Calculations on Mg2Fe2Se5 (space group C2/m) with r2SCAN+rVV10 yield a largest local moment of 3.56 μ_B, a magnetization of 0.00 T, an abs((N_↑ − N_↓)/(N_↑ + N_↓)) at EF of 0.00 % and an energy of the lowest non-ferromagnetic order relative to the ferromagnetic state of -379 meV per magnetic atom.